Computed values

compound, symmetry, case, functional, remark, result
zinc-blende AlSb, -, "S on the Sb site (SSb), with the pure elements as reservoirs", HSE06, not checked against measurements, "defect formation energy at mid-gap -0.24 eV; thermodynamically stable charge state at E_F = E_VBM + E_g/2 1 e; formation energy (charge +1, Fermi level at VBM) -1.12 eV; formation energy (charge 0, Fermi level at VBM) 0.38 eV"
ferroelectric orthorhombic ZrO2, -, "interstitial Zn (Zn_i), with the pure elements as reservoirs", HSE06, a lower state may be missing; not checked against measurements, "defect formation energy at mid-gap 2.43 eV; thermodynamically stable charge state at E_F = E_VBM + E_g/2 2 e; formation energy (charge +2, Fermi level at VBM) -3.10 eV; formation energy (charge 0, Fermi level at VBM) 5.50 eV"
Pb2ZrTiO6, "R3m, no. 160", "Zn on the Zr site (ZnZr), with the pure elements as reservoirs", r2SCAN with HSE06 band edges, not checked against measurements, defect formation energy at mid-gap 6.34 eV; thermodynamically stable charge state at E_F = E_VBM + E_g/2 -2 e
rutile (TiO2), -, "H on the O site (HO), with the pure elements as reservoirs", r2SCAN with HSE06 band edges, not checked against measurements, defect formation energy at mid-gap 3.10 eV; thermodynamically stable charge state at E_F = E_VBM + E_g/2 1 e
HfZrO4, "Cmmm, no. 65", "interstitial Na (Na_i), with the pure elements as reservoirs", rev-vdW-DF2 with HSE06 band edges, a lower state may be missing; not checked against measurements, defect formation energy at mid-gap 0.39 eV; thermodynamically stable charge state at E_F = E_VBM + E_g/2 1 e
c-Si, -, "substitutional Hf impurity (HfSi), with the pure elements as reservoirs", r2SCAN with HSE06 band edges, not checked against measurements, defect formation energy at mid-gap 2.30 eV; thermodynamically stable charge state at E_F = E_VBM + E_g/2 0.00 e
3C-SiC, F-43m, "Hf on C's site, with the pure elements as reservoirs", HSE06, a hybrid suits this metal reservoir poorly; not checked against measurements, "defect formation energy at mid-gap 8.28 eV; thermodynamically stable charge state at E_F = E_VBM + E_g/2 2 e; formation energy (charge +4, Fermi level at VBM) 5.77 eV; formation energy (charge +3, Fermi level at VBM) 5.82 eV; formation energy (charge +2, Fermi level at VBM) 6.05 eV; formation energy (charge +1, Fermi level at VBM) 7.61 eV"
greenockite (CdS), -, "B on the S site (BS), in the growth that favours it most, with chemical potentials relative to the elements of -0.11 eV for B and -1.57 eV for S", r2SCAN+rVV10 with HSE06 band edges, not checked against measurements, defect formation energy at mid-gap 3.64 eV